First-principles data

rSCAN run on Cu3Ni2Pt in P-6m2, No. 187 (remark: doubtful: it includes the strain energy of another functional's geometry) finished: formation energy = 0.04 eV/atom
HSE06 run on NaAgAlF6 in C2 finished: formation energy = -2.58 eV/atom
RPA@r2SCAN run on C3NNb4 in Fmm2, No. 42 finished: formation energy = -0.48 eV/atom
HSE06 run on CrRuTa2 in Fm-3m, No. 225 finished: formation energy = -0.23 eV/atom
PBEsol run on Al3As5In2 in Imm2, No. 44 finished: formation energy = -0.33 eV/atom
HSE06 run on AsBrCl5MgRb in P1, No. 1 finished: formation energy = -1.41 eV/atom
optB86b-vdW run on Hf3STe3Se2 in P1 (remark: doubtful: it includes the strain energy of another functional's geometry) finished: formation energy = -1.13 eV/atom
mBEEF run on Hf2Zr2Al3 in P6/mmm finished: formation energy = -0.46 eV/atom
r2SCAN run on GaLi2Rh in P4/mmm, No. 123 finished: formation energy = -0.42 eV/atom
r2SCAN run on BaS3Sr2 in P-3m1, No. 164 finished: formation energy = -2.46 eV/atom
r2SCAN+rVV10+SOC run on AgAu2Cu2 in C2/c, No. 15 finished: formation energy = -0.01 eV/atom
PET-OMAD-S (machine-learned potential) run on Hg3ZnSeTe3 in R3m finished: formation energy = -0.20 eV/atom